Computed values

A Mn-for-Cu substitution (Mn(Cu)) in Ti2Pt2NiCuAl2 (space group P-4m2, No. 115) (substitution level 1/4) was studied in HISS, where its mean density of states in a window of roughly ±0.4 eV centred on EF equals 0.319 states/eV per atom.
Within r2SCAN+rVV10, a Hg-for-Au substitution (Hg(Au)) (site 1 of 2) in Mg4Pd5Au4 (space group C2/m, No. 12) (25% Hg substitution) is found to have a mean density of states in a window of roughly ±0.4 eV centred on EF of 0.316 states/eV per atom.